First-principles data

MnFe6Co7 (No. 10) | LDA (VWN) | density of states N(E) averaged over approximately EF ± 0.4 eV 1.183 states/eV per atom | spin polarization near the Fermi level -35.83 % | largest local magnetic moment (spin contribution) 2.508 μ_B
Ru2PtAg (No. 160) | DFT-PBEsol | ΘD (elastic) 368.4 K
Ti5Ta5Si6 (No. 38), neutral tantalum monovacancy (V_Ta) (next to 5 Si, 4 Ta and 6 Ti), 32-atom cell, from the pure elements | PET-OMat-S (machine-learned potential) | defect formation energy 3.20 eV
(11-20) InGeGaTe3 surface (No. 156), 8.4 Å film | DFT-PBEsol | avg. NN distance rNN 2.776 Å | film thickness measured between the outermost atomic centers 7.088 Å | shortest interatomic contact 2.679 Å
ScTi3Ni8 (No. 160) | SOGGA (remark: doubtful: it includes the strain energy of another functional's geometry) | formation energy -0.40 eV per atom
Ti3Mo3PtAl (No. 146), cadmium-on-aluminum substitution (Cd_Al), 1 in 4 | r2SCAN+SOC (remark: doubtful: it includes the strain energy of another functional's geometry) | substitutional energy 1.60 eV
NiGa4Al (No. 140), indium-on-gallium substitution (In_Ga), 1 in 16 | DFT-HSE06 (remark: doubtful: it includes the strain energy of another functional's geometry) | substitutional energy 0.44 eV
Ba4SO3 (P-43m) | MACE-MPA-0 (machine-learned potential) | formation energy -2.34 eV per atom
(100) Ti6CoCu surface (No. 139), 10.5 Å film | DFT-PBEsol | work function Φ 4.02 eV
Sr4Ir2CdIn3 (Cm) | optB88-vdW (remark: doubtful: it includes the strain energy of another functional's geometry) | formation energy -0.37 eV per atom
Ca2BiSbO6 (No. 146), lead-on-bismuth substitution (Pb_Bi), 1 in 4 | vdW-DF | net spin magnetic moment per cell 1 μ_B | largest local magnetic moment (spin contribution) 0.197 μ_B
CuMoO4-III (P-1), (010) surface, 4.8 Å film | PBEsol+SOC (remark: not the ground state) | largest local magnetic moment (spin contribution) 0.581 μ_B | maximum magnitude of the site-projected orbital moment 0.107 μ_B
LaIrZn (No. 189) | DFT-PBEsol | formation energy -0.57 eV per atom
Al8PAs6Sb (Pmm2), Sn substituting for P, 1 in 4 | DFT-r2SCAN | lattice parameter a 8.131 Å | lattice constant b 8.055 Å | length of lattice vector c 5.764 Å | average nearest-neighbor distance at the 4-coordinate dopant site 2.626 Å | lattice volume change on a per-atom basis 1.181 %
AgCu3 (P4/mmm), (110) surface, 7.6 Å film | DFT (LDA) | work function Φ 4.61 eV
YCo2In (Pmma), (001) surface, 14.1 Å film | DFT-r2SCAN | magnetization M 0.83 μB per atom